{"formula": "aqueous [Cu(C2HO4)(H2O)5]⁺", "case": "octahedral, doublet, ligand bound by 1 carboxyl O, protonated at carboxyl O; ligand, in any protonation state: oxalate", "xc": "ωB97M-V/SMD//B3LYP-D4 with no outer waters", "Wiberg bond order from Cu to the ligand's carboxyl O": 0.22, "lowest Wiberg bond order from Cu to water": 0.07, "highest Wiberg bond order from Cu to water": 0.19}
{"formula": "Cu(C3H3O4)(H2O)4⁺ (aq)", "case": "square pyramidal, doublet, ligand bound by 1 carboxyl O, protonated at carboxyl O; ligand, in any protonation state: malonate", "xc": "ωB97M-V/SMD//B3LYP-D4 with no outer waters", "Wiberg bond order from Cu to the ligand's carboxyl O": 0.25, "lowest Wiberg bond order from Cu to water": 0.07, "highest Wiberg bond order from Cu to water": 0.20}
{"formula": "aqueous [Cu(C4H4O5)(H2O)5]", "case": "octahedral, doublet, ligand bound by 1 carboxyl O, protonated at alcohol O; ligand, in any protonation state: L-malate", "xc": "ωB97M-V/SMD//B3LYP-D4 with no outer waters", "Wiberg bond order from Cu to the ligand's carboxyl O": 0.23, "lowest Wiberg bond order from Cu to water": 0.07, "highest Wiberg bond order from Cu to water": 0.19}
{"formula": "aqueous [Cu(C6H12NO4)(H2O)]", "case": "roughly tetrahedral, singlet, ligand bound by 1 alcohol OH, 1 amine N and 1 carboxyl O, protonated at alcohol O and coordinated alcohol O; ligand, in any protonation state: bicinate", "xc": "ωB97M-V/SMD//B3LYP-D4 with no outer waters", "Wiberg bond order from Cu to the ligand's carboxyl O": 0.17, "Wiberg bond order from Cu to the ligand's amine N": 0.08, "Wiberg bond order from Cu to the ligand's alcohol OH": 0.06, "Wiberg bond order from Cu to water": 0.16}